First-principles data

According to r2SCAN+rVV10, monoclinic Se (C2/m) has an electrons per atom (filled shells, Se 4p) of 4.0 and a band centre from the valence band top (filled shells, Se 4p) of -3.77 eV.
According to r²SCAN, cubic Mg2Sc6ON (Fm-3m) has a states at the Fermi level of 0.39 per eV per atom.